Simulation summary

tetragonal ScB4 (P4/mbm) / r2SCAN / phonon energy at 50% accumulation of the 77 K electrical resistivity: 17 meV
rock-salt YP (Fm-3m) / r2SCAN / phonon energy at 50% accumulation of the 77 K electrical resistivity: 30 meV
Y2HfN3 (P-3m1) / PBEsol with spin–orbit coupling / phonon energy at 50% accumulation of the 77 K electrical resistivity: 19 meV
MgRuSn4 (I4/mcm) / r2SCAN / phonon energy at 50% accumulation of the 77 K electrical resistivity: 14 meV
hexagonal Ti3AlN2 (P6_3/mmc) / r2SCAN / phonon energy at 50% accumulation of the 77 K electrical resistivity: 26 meV
B33 HfPt (Cmcm) / r2SCAN / phonon energy at 50% accumulation of the 77 K electrical resistivity: 9.7 meV